First-principles data

Compound	Symmetry	System	Theory	Remark	Result
Ta3WCo2	Fmm2	(001) plane strained biaxially by -1.5%	PBEsol	-	density of electronic states g(E) within roughly 0.2 eV on either side of the Fermi level 0.848 states/eV per atom; total energy per atom referenced to zero strain 7.456 meV atom⁻¹; average in-plane normal stress (+ tensile, − compressive) -5.567 GPa
Ti2NSb	P6_3/mmc	-	PBEsol	-	density of electronic states g(E) within roughly 0.2 eV on either side of the Fermi level 0.514 states/eV per atom
Mn3BiI3	Pm	lattice parameters set to Zn3BiI3 values	PBEsol	-	density of electronic states g(E) within roughly 0.2 eV on either side of the Fermi level 0.851 states/eV per atom; spin polarisation in the vicinity of the Fermi level -84.34 %; largest single-site spin moment (m_max) 4.255 μB
Zr2Se	P-3m1	lattice parameters set to Zr2S values	HSE06	-	density of electronic states g(E) within roughly 0.2 eV on either side of the Fermi level 0.245 states/eV per atom; average electron speed at the Fermi level 4.125 10⁵ m/s
CuSbS	Pmn2_1	-	r2SCAN	-	density of electronic states g(E) within roughly 0.2 eV on either side of the Fermi level 0.342 states/eV per atom; Hill-averaged shear modulus GH 21.81 GPa; E_Hill 59.86 GPa; Poisson's ratio νH in the Hill approximation 0.372; polycrystalline longitudinal sound velocity 4.187 km s⁻¹; shear sound speed (polycrystalline) 1.888 km s⁻¹
Zn3SnSeTe3	P4/mmm	-	HSEsol	-	density of electronic states g(E) within roughly 0.2 eV on either side of the Fermi level 0.187 states/eV per atom
LaOs2Si2	I4/mmm	-	WC	-	density of electronic states g(E) within roughly 0.2 eV on either side of the Fermi level 0.502 states/eV per atom
BaPtBiO6	P312	-	r2SCAN+rVV10	-	density of electronic states g(E) within roughly 0.2 eV on either side of the Fermi level 0.859 states/eV per atom
Y2ScInO	P4/mmm	-	PBEsol	-	density of electronic states g(E) within roughly 0.2 eV on either side of the Fermi level 0.666 states/eV per atom; Hill-averaged shear modulus GH 55.80 GPa; E_Hill 139.8 GPa; C11 172.5 GPa; C12 33.67 GPa; C13 67.16 GPa
Ag2AsS3	Imm2	-3% biaxial strain in the (100) plane	optB88-vdW	doubtful: the average over energy may be far from the value at the Fermi level itself, and can even change the other way	density of electronic states g(E) within roughly 0.2 eV on either side of the Fermi level 0.720 states/eV per atom
MoPt2Se4Te2	C2/m	-	rVV10	-	density of electronic states g(E) within roughly 0.2 eV on either side of the Fermi level 0.372 states/eV per atom; spin polarisation in the vicinity of the Fermi level 44.97 %; Hill-averaged shear modulus GH 20.42 GPa; E_Hill 53.67 GPa; largest single-site spin moment (m_max) 1.812 μB; Poisson's ratio νH in the Hill approximation 0.314
IrCu2Al	I4/mmm	lattice parameters set to NiCu2Al values	PBEsol	-	density of electronic states g(E) within roughly 0.2 eV on either side of the Fermi level 0.475 states/eV per atom; average electron speed at the Fermi level 5.420 10⁵ m/s; unscreened plasma energy averaged over polarisation directions 6.146 eV; intraband plasma energy for polarisation parallel to the basal plane 5.902 eV; Drude plasma energy ħω_p along the c axis 6.608 eV; orientation-averaged ρλ product 8.227 10⁻¹⁶ Ω m²
Pt5AlGe	P4/mmm	-	HSE06	-	density of electronic states g(E) within roughly 0.2 eV on either side of the Fermi level 0.325 states/eV per atom; Hill-averaged shear modulus GH 91.08 GPa; E_Hill 240.8 GPa; C11 320.2 GPa; C12 195.6 GPa; C13 170.4 GPa
Hg4SSe2Te	C2/m	lattice parameters set to Sn4SSe2Te values	r2SCAN	-	density of electronic states g(E) within roughly 0.2 eV on either side of the Fermi level 0.325 states/eV per atom
CdBi3N	Pm-3m	-	optB88-vdW	-	density of electronic states g(E) within roughly 0.2 eV on either side of the Fermi level 0.597 states/eV per atom
IrAl5	Pmmm	+2.4% biaxial strain in the (010) plane	MGGAC	-	density of electronic states g(E) within roughly 0.2 eV on either side of the Fermi level 0.333 states/eV per atom
niobium arsenide (NbAs)	R3m	lattice parameters set to ZrAs values	HSEsol	-	density of electronic states g(E) within roughly 0.2 eV on either side of the Fermi level 0.802 states/eV per atom; average electron speed at the Fermi level 3.563 10⁵ m/s
MoMn2Al	Fm-3m	(001) plane strained biaxially by -1.5%	PBEsol	-	density of electronic states g(E) within roughly 0.2 eV on either side of the Fermi level 0.798 states/eV per atom; average electron speed at the Fermi level 2.478 10⁵ m/s; spin polarisation in the vicinity of the Fermi level -65.13 %; largest single-site spin moment (m_max) 0.623 μB; total energy per atom referenced to zero strain 7.016 meV atom⁻¹; average in-plane normal stress (+ tensile, − compressive) -6.028 GPa
LaScAs	P4/nmm	-	PBEsol	-	density of electronic states g(E) within roughly 0.2 eV on either side of the Fermi level 1.266 states/eV per atom; Hill-averaged shear modulus GH 31.15 GPa; E_Hill 81.47 GPa; C11 116.8 GPa; C12 56.02 GPa; C13 41.78 GPa
WPt	P4/nmm	-	PBEsol	-	density of electronic states g(E) within roughly 0.2 eV on either side of the Fermi level 0.556 states/eV per atom; average electron speed at the Fermi level 5.333 10⁵ m/s; Hill-averaged shear modulus GH 102.1 GPa; E_Hill 274.9 GPa; C11 566.3 GPa; C12 109.3 GPa
Nb2Ru	I4/mcm	-	WC	-	density of electronic states g(E) within roughly 0.2 eV on either side of the Fermi level 1.068 states/eV per atom
W3MoC4	Cmm2	-	revTPSS	-	density of electronic states g(E) within roughly 0.2 eV on either side of the Fermi level 0.169 states/eV per atom
B2 cobalt aluminide	Pm-3m	shear strain of +4.5% between the [001] and [110] directions	PBEsol	-	density of electronic states g(E) within roughly 0.2 eV on either side of the Fermi level 0.480 states/eV per atom; average electron speed at the Fermi level 3.047 10⁵ m/s; total energy per atom referenced to zero strain 11.01 meV atom⁻¹; shear stress 6.976 GPa
NbVPd8	Cmmm	-	WC	-	density of electronic states g(E) within roughly 0.2 eV on either side of the Fermi level 1.061 states/eV per atom
LaPd3Au2	P6/mmm	-	PBEsol	-	density of electronic states g(E) within roughly 0.2 eV on either side of the Fermi level 0.411 states/eV per atom; Hill-averaged shear modulus GH 56.01 GPa; E_Hill 148.8 GPa; C11 211.7 GPa; C12 105.2 GPa; C13 98.58 GPa
PbGe3Si	Imm2	ε_[010] = +1.5%, uniaxial	HSE06	-	density of electronic states g(E) within roughly 0.2 eV on either side of the Fermi level 0.024 states/eV per atom; total energy per atom referenced to zero strain 1.855 meV atom⁻¹; tension-positive uniaxial stress 1.535 GPa
Al3RhGa2	Immm	-	HSE06	-	density of electronic states g(E) within roughly 0.2 eV on either side of the Fermi level 0.248 states/eV per atom
Li4Cu	I4/mmm	-	BEEF-vdW	-	density of electronic states g(E) within roughly 0.2 eV on either side of the Fermi level 0.420 states/eV per atom
In2Au4PBi	I4/mmm	-	r2SCAN	doubtful	density of electronic states g(E) within roughly 0.2 eV on either side of the Fermi level 0.474 states/eV per atom
W4CuGa	I422	-	r2SCAN	-	density of electronic states g(E) within roughly 0.2 eV on either side of the Fermi level 0.499 states/eV per atom
TaCoSi	Cmcm	-	BLYP	-	density of electronic states g(E) within roughly 0.2 eV on either side of the Fermi level 0.610 states/eV per atom
La2FeSn	R3m	-	HSE06	not the ground state; doubtful: it relaxed to a cell whose proportions differ from the given one's by over 8%	density of electronic states g(E) within roughly 0.2 eV on either side of the Fermi level 0.430 states/eV per atom; spin polarisation in the vicinity of the Fermi level 30.78 %; largest single-site spin moment (m_max) 3.057 μB